Computed values

According to r2SCAN+rVV10, the reaction O-GeH3* + NH3 → O-GeH2(NH2)* + H2 (co-reactant's ligand exchange; following O-H* + Ge2H6 → O-GeH3* + GeH4; the grafted Ge is bonded to one O of the surface; GeH3 = germyl) on α-cristobalite SiO2(101) surface with 4.9 single silanol groups/nm² (1.63 nm² cell) has an E_HOMO (slab, vs. vacuum, after reaction, any gas product removed) of -7.29 eV, a slab LUMO energy relative to vacuum after the reaction step (any gaseous product removed) of -1.05 eV and a μ_after − μ_before for the surface in this step (per cell, outward component, without any gaseous product) of 0.32 e Å.